crystal  space group  functional  remark  highest optical phonon frequency at Γ [cm-1]
Sr2CdO3  #71  MACE-MPA-0 (machine-learned potential)  without LO-TO splitting  379
TiMo8  #12  EAM (force field)  without LO-TO splitting  291
Ti6Bi2N  #164  DFT (PBEsol)  without LO-TO splitting  594
Ga2SiSe  #122  PET-OMat-S (machine-learned potential)  without LO-TO splitting  392